We ran r2SCAN with HSE06 band edges on Li on the Mg site in orthorhombic magnesium selenate (MgSeO₄) (Pnma) (μi fixed by the host's decomposition phases) and found that its E_form at the VBM (q = +1) is 1.55 eV, its E_form at the VBM (q = 0) is 1.60 eV and its E_form at the VBM (q = -1) is 3.36 eV.
We ran HSE on substitutional N neighboring substitutional S in diamond (carbon) (remark: N_C–S_C(-1) has rearranged away from the named sites) and found that its net spin moment at charge -1 is 0 Bohr magnetons.
We ran HSE on O on Bi's site in BaMg5Bi4 (P-3m1) (site 2d at 1/3 2/3 0.4) and found that its (0/+1) thermodynamic transition level above the valence band edge is 0.48 eV, its (0/+1) thermodynamic transition level below the conduction band edge is 0.11 eV, its (-1/0) thermodynamic transition level above the valence band edge is 0.53 eV and its (-1/0) thermodynamic transition level below the conduction band edge is 0.06 eV.
We ran r²SCAN on tetragonal perovskite barium metatitanate and found that its Ti–O nearest-neighbor distance is 1.82 Å and its Ba–O nearest-neighbor distance is 2.79 Å.
We ran RPA+ on r2SCAN's orbitals on Li diffusing interstitially in β-gallium sesquioxide (+1 charge state) (remark: this method missed its lab check) and found that its Em along [0 1 0] is 0.36 eV.
When a S vacancy in cubic Mg3 S4 Zn1 (P4̄3m) is calculated with HSE (remark: further charges may be stable), the (0/+2) thermodynamic transition level above the valence band edge is 2.21 eV, the (0/+2) thermodynamic transition level below the conduction band edge is 1.89 eV, the (-1/0) thermodynamic transition level above the valence band edge is 3.98 eV and the (-1/0) thermodynamic transition level below the conduction band edge is 0.12 eV.
We ran r2SCAN with HSE06 band edges on Cl on O's site in BaTe4O9 (C2/c) (site 8f at 0.11 0.26 0.43, in the growth that favours it most) and found that its E_form at the VBM (q = +1) is -0.65 eV, its E_form at the VBM (q = 0) is 1.97 eV and its E_form at the VBM (q = -1) is 4.20 eV.
We ran r2SCAN with HSE06 band edges on hexagonal Ba1 Ge1 O6 Te1 (P6̄c2) (remark: only lower bounds) and found that its p-type pinning level above the valence band edge is 1.70 eV.